HSE06 run on Cu5GaAl2(100) (space group I4/mmm, No. 139), 4.2 Å film (remark: doubtful: it includes the strain energy of another functional's geometry) finished: surface energy per unit area = 1.07 J m⁻²
mBEEF run on ordered Ga2.5Al0.5NAs2 (space group Cm, No. 8) finished: density of states N(E) averaged over approximately E_F ± 0.4 eV = 0.025 states/eV per atom